Calculations on Ag2AuTe2 (#12) with r2SCAN yield a calculated band gap of 0.00 eV.
With r2SCAN, we obtain for Cu4SrSb4 (#87) (keeping the SrAu4Sb4 lattice) a density of states within about 0.2 eV of the Fermi level of 0.355 states/eV per atom.
With optPBE-vdW, we obtain for Zr6MnNi (I4/mmm) a density of states within about 0.2 eV of the Fermi level of 1.217 states/eV per atom.
With PBEsol+DMFT, we obtain for MnRu4Si3 (I4/mmm) a largest lasting moment of a d shell in the paramagnet of 3.314 μB and a largest instantaneous moment of a d shell of 3.525 μB.
With HISS, we obtain for Zr4HfAlN6 (C2/m) (+1% biaxial strain in the (001) plane) a density of states within about 0.4 eV of the Fermi level of 0.194 states/eV per atom.
Calculations on GeSn3 (#59) with GFN1-xTB (tight binding) yield a volume of 31.1 Å³ per atom.
With r2SCAN, we obtain for CuPt7 (#225) (uniaxially strained by -1% along [111]) a lattice constant a of 7.805 Å, a density of 19.97 g/cm³, a mean distance to the nearest neighbour of 2.747 Å, a shortest distance from Pt to its first shell of neighbours of 2.747 Å, a longest distance from Pt to its first shell of neighbours of 2.772 Å and a mean transverse strain of 0.351 %. Measurements on unstrained CuPt7 (kitagohaite, Ca7Ge type, Fm-3m) find a = 7.789 Å (powder XRD) and a density of 19.958 g/cm³ (calculated from X-ray cell).
With PBEsol, we obtain for Nb2WMoCo8 (P3m1) (remark: without LO-TO splitting) a highest zone-center phonon of 399 cm⁻¹.